First-principles data

Ta₃Mo₃Pt₂ in R32 by optB86b-vdW (remark: doubtful) → excess enthalpy over a mechanical mixture of Pm3̄n Mo₃Pt and Pm3̄n Ta₃Pt -49.03 meV atom⁻¹